Calculated properties

RPBE on r²SCAN geometries gives a rhenium-on-silicon substitution in zirconium disilicide (Cmcm) (the lowest of the inequivalent sites, rich limits set by the pure elements or spontaneous vacancies, ignoring other compounds) (remark: not checked against measurements) a dissolution energy of Re from bulk Re (Zr-rich) of 1.31 eV and a dissolution energy of Re from bulk Re (Si-rich) of 2.14 eV.
PBEsol at r²SCAN's lattice predicts that a complex of a native nitrogen interstitial and a tin-on-gallium substitution in gallium nitride (charge 0, C1 but nearly Cs symmetry, local vibrational mode: the highest of 4) has a ν_harm of 969 cm-1.
r2SCAN gives an ordered substitutional alloy with V occupying 1/16 of the Mo sites in molybdenum (Im-3m) (neutral Mo15V cell of symmetry Pm-3m, in tension along [100], other stresses relaxed) a true stress at 15% tensile strain of 30.6 GPa and a true stress at 17.5% tensile strain of 29.2 GPa.
DLPNO-CCSD(T)/CBS//B3LYP-D4 plus ωB97M-V/SMD solvation gives aq. H2O2 oxidation of GeH2(SiH3)-SiH3 (Ge-Si bond, SiGe cluster model) (no further explicit waters, etchant at 1 mol/L, one-step oxidation) (remark: this method missed its lab check; another saddle is lower in this method; ωB97M-V's barriers for Ge and SiGe are far above those from measured etch rates) a ΔG‡ at 25 °C (maximum rise in G from the reactants or any prior minimum) of 168.4 kJ mol⁻¹ and a common logarithm of the transition-state theory (TST) rate per bond per second in 1 molar etchant at 25 °C of -16.7.
HSE06 predicts that a complex of a hydrogen interstitial defect and a titanium-on-silicon substitution in 4H-silicon carbide (4H polytype, charge 0, spin 1/2, on the quasi-cubic site of Si, about Cs symmetry, nucleus: Ti with 1 H at 1.78 Å and 5 C at 1.98 to 2.55 Å, part of the defect and with the most spin) (remark: transition-metal guests' couplings missed their lab check; this charge is never the stable one; much of the isotropic part may be the PAW potential's error; the orbital term is left out, and may be large) has a principal titanium-47 hyperfine parameter closest to zero of 24.0 MHz, a principal value of A(⁴⁷Ti) with the second-largest magnitude of 24.6 MHz, a principal value of A(⁴⁷Ti) with the largest magnitude of 62.5 MHz and a core spin-polarisation contribution to the ⁴⁷Ti Fermi contact term of 45.6 MHz.
ωB97X-D3(BJ) gives gaseous CoCp(CO)(SMe2)⁺ (doublet, cation of: carbonyl(cyclopentadienyl)(dimethyl sulfide)cobalt) an unpaired spin population on the carbon monoxide ligand from Hirshfeld analysis of 0.00 and a Hirshfeld spin population on the dimethyl sulfide ligand of 0.01.
RPBE ΔSCF on r²SCAN+rVV10 geometries predicts that a C atom (in C6H18HfN3; bonded to 3 H and N; one of 6 alike) of the adsorbed product of the step N-H* + Hf(NMe2)4 → N-Hf(NMe2)3* + HNMe2 on TiN(111) slab capped by a complete layer of NH in place of the next N plane (coverage 1.08 per nm²) (remark: not checked against measurements; an idealized termination; the product may have lower forms; the hole is probably overscreened in this small cell) has a core-level C 1s binding-energy shift (relative to C bonded to 3 H and N in gaseous Hf(NMe2)4, a mean over 8 such atoms, after adding the adsorbate-free surface's work function) of -2.66 eV.
DD-RSH-CAM predicts that a lanthanum-on-aluminum substitution in ordered In0.5Al0.5P (P-4m2) has a La–P nearest-neighbour bond length for charge 0 of 2.77 Å and an off-center displacement of La (charge state 0) of 0.03 Å.
HSE06-D3(BJ)//r²SCAN+rVV10 predicts that the reaction SiH2Cl* → SiHCl* + H* (decomposition of an adsorbed fragment; the group's H moves to a surface Ge atom that is bonded to its site, and its Si atom bonds to a surface Ge atom that is bonded to its site) at neighbouring atoms of two dimers in one row (Ge-SiH2Cl and Ge-Cl) on (001)-(2×1) surface of Ge, clean away from the reaction site (2.56 nm² cell) (remark: r2SCAN+rVV10 missed its lab check on barriers; a state with two lone dangling bonds may have a lower, spin-polarized form; the reference surface relaxed to a lower form) has an energy barrier of 0.77 eV.
LDA on rescaled PBEsol geometries predicts that a (3 2 2)-oriented surface of tungsten (Im-3m) (unreconstructed, vicinal to (211)) (remark: not checked against measurements) has an E_surf of 4.0 J m⁻². In the lab, W (Im-3m) shows a mean surface energy of 2.765 J/m².
PBEsol predicts that SrTiO3 in the perovskite structure with 1 Ca and 1 Zr substituting for Sr and Ti, respectively, per 8 f.u. (one quasi-random cell, stress-free, space group P1, pseudocubic axes a ≤ b ≤ c) (remark: not checked against measurements; the perovskite cell's tilts and polarity may come from its cation order; the cell is polar, so this may be a frozen ferroelectric's response; omits the quantum motion that keeps real SrTiO3 non-polar; includes local shifts around the defects) has an ionic polarization P_ion (nominal charges) of 18.5 μC/cm².
r²SCAN+rVV10 predicts that Mn/Ta(110) (single adatom, 3% biaxial compression) (remark: this method missed its lab check on metal adatoms) has a ΔE_ads from the free atom (negative = exothermic) of -3.481 eV.
G0W0@ωB97X-D3(BJ)//ωB97X-D3(BJ) predicts that gaseous SnH2(NHMe2) (name: (dimethylamine)dihydridotin) has a vertical ionization energy from occupied level 1 (counted from the HOMO, degenerate levels as one) of 7.6 eV.
ωB97M-V/SMD//B3LYP-D4 predicts that SiF3–NHSi(CH3)3 in an aqueous environment (before any attack on the bond shown by the dash) has a Wiberg bond index (WBI) for the Si-N bond to the departing group of 0.89, an intrinsic atomic orbital partial charge on the central silicon atom of 2.07 e, a partial charge on the leaving nitrogen from intrinsic atomic orbital analysis of -1.21 e, an E(HOMO) of -10.010 eV and a LUMO energy level (E_LUMO, potentially a diffuse state) of 0.775 eV.
r2SCAN gives a Ga atom (neighbours O at 1.89, 1.90, 1.92 and 1.92 Å; H at 1.74 Å; nearest metal In at 2.97 Å; 1.74 Å from the defect) at interstitial H (charge -1; as H on metal; nearest metals Ga at 1.7 Å, In at 1.9 Å, Ga at 2.9 Å, Ga at 3.0 Å and In at 3.5 Å) in amorphous In-Ga oxide (In:Ga = 1:1) (remark: not checked against measurements; a learned potential made the glass; usually not the lowest form at this charge; without the cell's charged background, about 0.2 eV higher per unit of positive charge; with the core hole its sign may differ) a Ga 1s binding energy shift in the initial-state approximation, relative to the Ga mean in the pristine film of -0.49 eV and a defect-induced initial-state shift in the Ga 1s binding energy of the same atom of -0.38 eV.
r2SCAN gives tantalum interstitial in amorphous ZrB2 (relaxed from the largest voids, mean over sites) (remark: not checked against measurements; a learned potential made the glass) a solution energy relative to bulk Ta of 0.42 eV.